First-principles data

compound & system & functional & remark & free-surface segregation energy from an interstitial site in bulk WSi2 (negative if bound) (solute on the SiC fracture surface) [eV] \\
\hline
interstitial O at the coincidence interface of tetragonal WSi2(110) with Si-terminated 3C-SiC(111) & one solute atom per 0.71 nm², matched at 4:9 surface cells, rotated by 0.2°, SiC strained by -1.7% and -2.5% & r²SCAN & not checked against measurements; an idealized interface, with no sites tried inside the SiC; includes a transfer of charge that parted faces wouldn't have & -5.57 \\